{"formula": "a-InGaO (In:Ga = 2:1)", "case": "O atom (bonded to 1 In and 2 Ga; to 2 In and 2 Ga without the defect; 2.00 Å from the defect) at interstitial H (charge +1; as a hydroxyl; nearest metals In at 2.5 Å, Ga at 2.6 Å, In at 2.6 Å, Ga at 2.8 Å and In at 2.8 Å)", "xc": "r²SCAN", "remark": "not checked against measurements; a learned potential made the glass; without the cell's charged background, about 0.2 eV higher per unit of positive charge; with the core hole its sign may differ", "initial-state O 1s binding-energy shift (relative to its element's mean in the defect-free film) [eV]": 0.17, "initial-state O 1s binding-energy shift (relative to the same atom without the defect) [eV]": 0.01}